Computed values

r²SCAN predicts that an extra Mo atom in amorphous La2Si2O7 (charge 0, mean over cells' lowest sites) (remark: not checked against measurements; a learned potential made the glass) has an incorporation energy with respect to bulk Mo of 3.90 eV and an incorporation energy relative to an isolated Mo atom of -1.72 eV.